Calculated properties

Q: What does r²SCAN give for Ti<sub>2</sub>Nb<sub>3</sub>N<sub>5</sub>(0 1 0) surface (#12) (film thickness 6.5 Å)?
A: The mean distance to the nearest neighbour is 2.086 Å, the distance between the film's outermost nuclei is 4.605 Å and the shortest distance between two atoms is 2.009 Å.

Task: estimate the r²SCAN result for VPd<sub>5</sub>(1 0 0) surface (#65) (film thickness 3.8 Å).
Answer: mean distance to the nearest neighbour 2.511 Å, distance between the film's outermost nuclei 2.802 Å and shortest distance between two atoms 2.442 Å

Task: estimate the r²SCAN result for the (110) surface of Hf4CN3 (P4/mmm) (9.1 Å film).
Answer: mean distance to the nearest neighbour 2.173 Å, distance between the film's outermost nuclei 7.081 Å and shortest distance between two atoms 2.054 Å

Q: What does r²SCAN give for Ti<sub>2</sub>InN(10-10) surface (#194) (film thickness 13.2 Å)?
A: The mean distance to the nearest neighbour is 2.279 Å, the distance between the film's outermost nuclei is 13.02 Å and the shortest distance between two atoms is 1.998 Å.